First-principles data

Calculations on hole carriers in tetragonal Al1 Co2 Sb1 Ta2 (space group I-42d, no. 122) with HSE06 + SOC yield a (PF/τ)_max (300 K) of 12 ×10¹⁰ W/(m K² s), a (PF/τ)_max (600 K) of 30 ×10¹⁰ W/(m K² s) and a (PF/τ)_max (900 K) of 41 ×10¹⁰ W/(m K² s). Calculations on YBi2O4Cl (space group P4/mmm) with r2SCAN yield a NN Bi–O separation of 2.23 angstrom, a NN Y–O separation of 2.37 angstrom and a NN Bi–Cl separation of 3.38 angstrom.